DFT results

| Compound | Symmetry | Case | Functional | Result |
|---|---|---|---|---|
| orthorhombic Co1 Ge3 Pd2 Ti3 | Amm2, no. 38 | - | optB88-vdW | electronic density of states near the Fermi level (within about 0.2 eV) 0.783 states/eV per atom |
| monoclinic Ge1 O4 Sn1 | P2/c, no. 13 | +1% isotropic strain within the (001) plane | GGA-PBE | strain energy 2.063 meV atom⁻¹; mean in-plane normal stress in the tension-positive convention 3.224 GPa |
| monoclinic Ga5 In1 N6 | Cm, no. 8 | +1.5% isotropic strain within the (001) plane | GFN1-xTB (tight binding) | strain energy 3.043 meV atom⁻¹; mean in-plane normal stress in the tension-positive convention 2.324 GPa |
| trigonal Ga2 S1 Se3 Tl2 | P3m1, no. 156 | - | PBE+D3(BJ) | lowest Γ-point phonon frequency excluding acoustic modes (imaginary reported as negative) 16.12 cm-1 |
| tetragonal O6 Pb2 Ti1 Zr1 | I4mm, no. 107 | -0.8% isotropic strain within the (001) plane | PET-MAD-S 1.6 (machine-learned potential) | strain energy 1.125 meV atom⁻¹; mean in-plane normal stress in the tension-positive convention -1.633 GPa |
| Ge1 Te1 | - | two-dimensional (2D) nanosheet, biaxially strained in plane by +1% | WC | strain energy 1.747 meV atom⁻¹; average in-plane stress (tensile positive) 0.633 N/m |
| rhombohedral Ag1 Br1 I1 K1 | R3m, no. 160 | P = 1.5 GPa | GGA-PBE | ΔV/V_0 -6.509 % |
| orthorhombic Hf1 Si4 Ti3 | Pmmn, no. 59 | - | GGA-PBEsol | heat of formation -0.59 eV/atom |